Simulation summary

Formula  Space group  System  Functional  Remark  Result
HfTi₂Co₂Li₃  Ama2, orthorhombic  -  MACE-MPA-0 (machine-learned potential)  -  transverse speed of sound in a polycrystal 1.819 km/s; elastic Debye temperature 244.1 K
Mg₇BeC₁₆  Cm, monoclinic  close pair  r2SCAN  -  interaction energy of the pair (negative for attraction) -0.542 eV
Hf₃SSe₅  Cm, monoclinic  -  r2SCAN+D3(BJ)  -  volume 24.7 Å³/atom
Fe₅Sb₂As₂  Imm2, orthorhombic  -  PET-OMat-S (machine-learned potential)  -  shear modulus (Hill average) 49.94 GPa; Young's modulus (Hill average) 126.1 GPa; highest zone-centre vibration of the computed cell 283.3 cm⁻¹; energy of mixing from Fe5Sb4 and Fe5As4 in the Imm2 structure 72.45 meV/atom; Poisson's ratio (Hill average) 0.262; longitudinal speed of sound in a polycrystal 4.395 km/s
MnFe₄Pt₄Ni  P4mm, tetragonal  -  LDA  not the ground state  density of states within about 0.4 eV of the Fermi level 1.000 states/eV per atom; spin polarisation near the Fermi level -29.62 %; largest spin moment on one atom 3.339 μB
Zr₂VSi₂  P4/mbm, tetragonal  -  MACE-MPA-0 (machine-learned potential)  without LO-TO splitting  highest zone-center phonon frequency 388 cm-1
Sn₃Ge₂Se₁₀  P3̄m1, trigonal  Ga atom occupying a Sn lattice site (site 2 of 2), 1 in 9  r2SCAN+rVV10  -  density of states within about 0.4 eV of the Fermi level 0.334 states/eV per atom
FePtPdCu  I4̄m2, tetragonal  Pb atom occupying a Pd lattice site, 1 in 8  r2SCAN  -  density of states within about 0.4 eV of the Fermi level 0.436 states/eV per atom; spin polarisation near the Fermi level -45.47 %; largest spin moment on one atom 3.470 μB
Y2Pt2In  P4/mbm  (100) surface, 11.5 Å film  HSE06  doubtful: it includes the strain energy of another functional's geometry  surface energy 1.41 J/m2
La₈Ag₂Al  C2/m, monoclinic  -  r2SCAN  -  density of states within about 0.4 eV of the Fermi level 1.006 states/eV per atom
RuTlOCl₄  -  S atom occupying a Cl lattice site in a sheet, 1 in 16  optPBE-vdW  -  density of states within about 0.4 eV of the Fermi level 0.406 states/eV per atom
SrCuGe  P2₁3, cubic  (001) surface plane, 9.7 Å film  PET-MAD-S 1.6 (machine-learned potential)  -  surface energy 0.87 J/m2
Ge7C  Pmm2  P substituting for Ge (site 2 of 5), 14.3% P  r2SCAN+rVV10  -  density of states within about 0.4 eV of the Fermi level 0.191 states/eV per atom
SnGe₂SiSe₈  P2, monoclinic  -  r2SCAN  -  volume 28.9 Å³/atom
Hf₆InN  R3̄, rhombohedral  neutral He at an interstitial site, 32-atom cell  r2SCAN  -  density of states within about 0.4 eV of the Fermi level 0.679 states/eV per atom
CuTaVO₆  P1, triclinic  -  WC  not the ground state  net magnetic moment 0.11 μB/atom
W₂P₃  C2/m, monoclinic  Se atom occupying a P lattice site (site 1 of 3), 1 in 18  r2SCAN  -  substitution energy 0.39 eV
InAl₂P₂As  P6₃mc, hexagonal  (101̄0) surface plane, 6.9 Å film  PBEsol+D3  -  ionization energy 4.94 eV
Zr₄IrPt  P4/mcc, tetragonal  -  vdW-DF-C09  doubtful: the average over energy may be far from the value at the Fermi level itself, and can even change the other way  density of states within about 0.4 eV of the Fermi level 1.182 states/eV per atom
Ba₂MgAu₄Si₃  P4̄m2, tetragonal  neutral Si monovacancy (4-fold site), 40-atom cell, from the pure elements  PET-MAD-S 1.6 (machine-learned potential)  -  formation energy 1.09 eV
Zr2CoS4  Cm  (010) surface, 8.9 Å film  HSE12s  doubtful: this k-mesh is coarse for a metal  work function 4.30 eV
Rb2HgGeSe4  I-42m  (001) surface, 17.3 Å film  vdW-DF3-opt2  -  calculated band gap 0.00 eV
Na₇PbLi₈S₈  Cm, monoclinic  middle pair  vdW-DF2  doubtful: it includes the strain energy of another functional's geometry  interaction energy of the pair (negative for attraction) -0.992 eV
Ti₈Ir₂Ga  C2/m, monoclinic  (110) surface plane, 12.3 Å film  LDA  -  density of states within about 0.2 eV of the Fermi level 1.226 states/eV per atom